Computed values

Calculations on Pd5SnBi in P4/mmm, No. 123 with r²SCAN yield a CIE 1976 lightness of 84, an a* of 2, a color parameter b* of 7 and a chroma C* of 7.